We ran RPBE-D3//r²SCAN+rVV10 on atomic F adsorbed on fluorinated wurtzite ZnO(0001), with 5.6 bridging F per nm² (coverage 0.92 per nm²) (remark: not checked against measurements; a self-trapped state could be lower; the gap nearly closes, so it's sensitive to the cell and method; the slab has an unscreened polarization field) and found that its adsorption energy, negative when adsorption is favourable is -2.68 eV and its E_ads (vs. ½ F2) is -1.70 eV.
We ran r²SCAN+rVV10 in VASP on tBuCOOH adsorbed on hydroxylated monoclinic ZrO2(-111), with 4.5 bridging OH per nm² (not dissociated, surface concentration 0.75E14 cm-2) (remark: not checked against measurements; at best metastable, as a reacted form is lower in r2SCAN+rVV10) and found that its adsorption energy, negative when adsorption is favourable is -1.50 eV.
We ran HSE06-D3//r²SCAN+rVV10 on HBr adsorbed on bare α-quartz SiO2(0001), closed by siloxane bridges (coverage 0.70 per nm², intact) (remark: not checked against measurements) and found that its adsorption energy, negative when adsorption is favourable is -0.26 eV.
When atomic O adsorbed on Ge(100)-(2×1), with one Cl on each dimer atom (coverage 0.78 per nm²) is calculated with rev-vdW-DF2//r²SCAN+rVV10 (remark: not checked against measurements; a bond of the surface opens), the adsorption energy, negative when adsorption is favourable is -5.52 eV and the E_ads (vs. ½ O2) is -2.44 eV.